DFT results

With RPBE//r2SCAN+rVV10, we obtain for the etch reaction ScF3(s) + HI(g) → ScF2I(g) + HF(g) of ScF3 (bulk) (space group Pm-3m) (remark: only r2SCAN+rVV10 has a lab check's verdict) an overall reaction energy per atom removed of 2.68 eV. Calculations on the etch reaction HfF4(s) + 3 H(Me2amd)(g) → HfF(Me2amd)3(g) + 3 HF(g) (Me2amd = N,N'-dimethylacetamidinate) of bulk HfF4 (space group C2/c) with RPBE//r2SCAN+rVV10 (remark: only r2SCAN+rVV10 has a lab check's verdict) yield an overall reaction energy per atom removed of 2.87 eV. Calculations on the reaction Hf* + 4 F* + SiCl4(g) → Hf vacancy + HfF3Cl(g) + SiFCl3(g) at a top Hf atom (originally bonded to already come out onto the surface, 6.3 Å from its site, and has 6 F) on HfO2(-111) (monoclinic, fluorinated surface, 18.3 F/nm²) (after surface restructuring, in a cell of 1.31 nm²) with ωB97M-V//r2SCAN+rVV10 (remark: r2SCAN+rVV10 missed its lab check on which materials etch; the surface has many rebuilt forms, and lower ones may exist; the surface is metastable, as it has a lower form) yield an overall reaction energy per atom removed of 2.60 eV. With HSE06-D3(BJ)//r2SCAN+rVV10, we obtain for the reaction Al* + 3 F* + 2 Zn(C2H5)2(g) → Al vacancy + AlF(C2H5)2(g) + 2 ZnF(C2H5)(g) at a top Al atom (originally bonded to 5 F) on amorphous AlF3 (1.39 nm² cell) (remark: r2SCAN+rVV10 missed its lab check on which materials etch; one site of one small amorphous model) an overall reaction energy per atom removed of 5.24 eV. With ωB97M-V//r2SCAN+rVV10, we obtain for the reaction Al* + 3 F* + Zn(C2H5)2(g) → Al vacancy + AlF2(C2H5)(g) + ZnF(C2H5)(g) at a top Al atom (originally bonded to 2 O and 2 F) on amorphous Al2O3 (7.2 F nm⁻²) (simulation cell with a 1.11 nm² cross-section parallel to the surface) (remark: r2SCAN+rVV10 missed its lab check on which materials etch; one patch of a glass that a learned potential made; the surface is metastable, as it has a lower form) an overall reaction energy per atom removed of 3.69 eV. With r2SCAN+rVV10, we obtain for the reaction Hf* + 4 F* + Ga(NMe2)3(g) → Hf vacancy + HfF3(NMe2)(g) + GaF(NMe2)2(g) at a top Hf atom (originally bonded to 6 F) on non-crystalline HfF4 (simulation cell with a 1.39 nm² cross-section parallel to the surface) (remark: this method missed its lab check on which materials etch; one site of one small amorphous model) an overall reaction energy per atom removed of 3.36 eV. With rev-vdW-DF2//r2SCAN+rVV10, we obtain for the reaction Zr* + 4 F* + 3 HCl(g) → Zr vacancy + ZrFCl3(g) + 3 HF(g) at a top Zr atom (originally bonded to 6 F) on β-ZrF4 (-111) surface (simulation cell with a 1.80 nm² cross-section parallel to the surface) (remark: r2SCAN+rVV10 missed its lab check on which materials etch) an overall reaction energy per atom removed of 2.70 eV. With ωB97M-V//r2SCAN+rVV10, we obtain for the reaction In* + 3 F* + 2 Zn(C2H5)2(g) → In vacancy + InF(C2H5)2(g) + 2 ZnF(C2H5)(g) at a top In atom (originally bonded to 6 F) on InF3 surface with (01-12) orientation (simulation cell with a 1.17 nm² cross-section parallel to the surface) (remark: r2SCAN+rVV10 missed its lab check on which materials etch) an overall reaction energy per atom removed of 3.70 eV.